Calculated properties

transition-state theory on HSE06-D3(BJ)//r²SCAN+rVV10 gives H2 adsorbed on amorphous SiO2 with 4.1 OH per nm², carrying the product of Ru(chd)(CO)3 → Ru(chd)(CO)2* + CO (1.45 nm² slab cell, gas phase at 10 Pa) (remark: not checked against measurements; one patch of a glass that a learned potential made; the precursor's own reaction is doubtful; the slab has a lower form) a log10 of the fractional coverage of physisorbed or chemisorbed intact molecules in equilibrium with the gas at 250 °C, not counting reactions of -7.4.